Formula  Method  Remark  Mg–V pair migration energy (Cu sites) [eV]
diffusion of Mg through the fcc Cu lattice  RPBE  the same calculation in r2SCAN missed its lab check  0.66